Computed values

MgCdZn3Se5 (Imm2) was studied in DFT-PBEsol (remark: without LO-TO splitting), where its highest phonon wavenumber at q = 0 (without LO–TO splitting) equals 326 cm^-1.